According to DFT-PBEsol, ZrCo₆Ge₆ (P6/mmm) (+1.6% biaxial strain in the (11-20) plane, other dimensions held) has an electronic density of states near the Fermi level (within about 0.4 eV) of 0.739 states/eV per atom.

According to DFT-PBEsol, TiNiCo2Si2 (P21/c) (+2.4% shear strain between [100] and [010]) has an electronic density of states near the Fermi level (within about 0.4 eV) of 0.749 states/eV per atom, an elastic strain energy of 2.044 meV/atom and a tangential stress of 2.284 GPa.

At the DFT (LDA) level, NbSSe (P6̄m2) (+3% uniaxial strain along [0001], other dimensions held) (remark: doubtful) shows an electronic density of states near the Fermi level (within about 0.4 eV) of 0.704 states/eV per atom.

At the DFT-PBE level, Ta₂TiNbO₈ (Imm2) (on the lattice of Ta2TiVO8) shows an electronic density of states near the Fermi level (within about 0.4 eV) of 0.458 states/eV per atom.

At the DFT (LDA) level, NbIr6Ge6 (P6/mmm) shows an electronic density of states near the Fermi level (within about 0.4 eV) of 0.427 states/eV per atom.

At the LAK level, Ru₁₁Pt (Pmm2) shows an electronic density of states near the Fermi level (within about 0.4 eV) of 0.838 states/eV per atom.

At the DFT-PBE level, W2GeSi3 (C2/m) (+1.5% uniaxial strain along [100], other dimensions held) shows an electronic density of states near the Fermi level (within about 0.4 eV) of 0.171 states/eV per atom.

At the DFT (LDA) level, WNb₃Se₇Te (P3m1) (remark: doubtful) shows an electronic density of states near the Fermi level (within about 0.4 eV) of 0.599 states/eV per atom.

According to DFT-PBEsol, TaNb₅C₆ (P6̄) (+2% biaxial strain in the (0001) plane, other dimensions held) has an electronic density of states near the Fermi level (within about 0.4 eV) of 0.568 states/eV per atom, an elastic strain energy of 15.29 meV/atom and a mean in-plane stress (negative in compression) of 9.941 GPa.

At the DFT-PBEsol level, Ca₃FeN₃ (P6₃/m) (+1% biaxial strain in the (0001) plane, other dimensions held) shows an electronic density of states near the Fermi level (within about 0.4 eV) of 0.314 states/eV per atom, a maximum local spin moment of 1.711 Bohr magnetons, an elastic strain energy of 1.651 meV/atom and a mean in-plane stress (negative in compression) of 1.836 GPa.

According to DFT (LDA), HgBa₂Ca₂Mn₃O₈ (P4/mmm) (on the lattice of HgBa2Ca2Cu3O8) has an electronic density of states near the Fermi level (within about 0.4 eV) of 0.341 states/eV per atom, a DOS spin polarization near EF of 0.74 % and a maximum local spin moment of 2.933 Bohr magnetons.

At the DFT-r2SCAN level, Sn2Si4C5Ge (Pm) (+2.4% uniaxial strain along [100], other dimensions held) shows an electronic density of states near the Fermi level (within about 0.4 eV) of 0.090 states/eV per atom, an elastic strain energy of 5.933 meV/atom and a uniaxial tensile stress (negative in compression) of 6.042 GPa.

According to DFT-r2SCAN, IrPt7Si8 (Pm) (-1.5% biaxial strain in the (100) plane) has an electronic density of states near the Fermi level (within about 0.4 eV) of 0.220 states/eV per atom, an elastic strain energy of 7.430 meV/atom and a mean in-plane stress (negative in compression) of -5.422 GPa.

At the DFT-r2SCAN level, In₂Ga₃AlP₆ (Cm) (at 6 GPa) (remark: doubtful: the average over energy may be far from the value at the Fermi level itself, and can even change the other way) shows an electronic density of states near the Fermi level (within about 0.4 eV) of 0.242 states/eV per atom.

At the DFT-PBEsol level, ZrV₃O₈ (C2/m) (-3% uniaxial strain along [010], other dimensions held) shows an electronic density of states near the Fermi level (within about 0.4 eV) of 0.501 states/eV per atom, a DOS spin polarization near EF of 80.45 %, a maximum local spin moment of 0.983 Bohr magnetons, an elastic strain energy of 13.10 meV/atom and a uniaxial tensile stress (negative in compression) of -13.61 GPa.

According to TPSS, Ta5MoC3N3 (P3m1) has an electronic density of states near the Fermi level (within about 0.4 eV) of 0.344 states/eV per atom.

At the TPSS level, MoReS2Se2 (Pm) shows an electronic density of states near the Fermi level (within about 0.4 eV) of 0.182 states/eV per atom.

At the DFT-r2SCAN level, WReSe₄ (P2₁/m) shows an electronic density of states near the Fermi level (within about 0.4 eV) of 0.313 states/eV per atom.

According to DFT-PBEsol, Mg2LaNi9 (R-3m) (+1% biaxial strain in the (0001) plane, other dimensions held) has an electronic density of states near the Fermi level (within about 0.4 eV) of 1.038 states/eV per atom, a maximum local spin moment of 0.288 Bohr magnetons, an elastic strain energy of 2.277 meV/atom and a mean in-plane stress (negative in compression) of 3.111 GPa.

At the PW91 level, Li₃Fe₃NbO₈ (R3̄m) shows an electronic density of states near the Fermi level (within about 0.4 eV) of 0.322 states/eV per atom, a DOS spin polarization near EF of -78.26 % and a maximum local spin moment of 3.860 Bohr magnetons.

According to DFT-PBEsol, Hf₅ZrC₂N₄ (P3̄m1) has an electronic density of states near the Fermi level (within about 0.4 eV) of 0.262 states/eV per atom.

At the DFT-PBE level, Al4ZrC4 (P-3m1) (-2% uniaxial strain along [1-100]) shows an electronic density of states near the Fermi level (within about 0.4 eV) of 0.118 states/eV per atom, an elastic strain energy of 4.490 meV/atom and a uniaxial tensile stress (negative in compression) of -6.085 GPa.

At the DFT-r2SCAN level, WSiC2 (P3m1) (P3m1 order with 38% unlike pairs) shows an electronic density of states near the Fermi level (within about 0.4 eV) of 0.354 states/eV per atom and a ΔE relative to the P63mc configuration of -71.75 meV/atom.

At the DFT (LDA) level, InAg₃O₂ (Cmme) shows an electronic density of states near the Fermi level (within about 0.4 eV) of 0.148 states/eV per atom.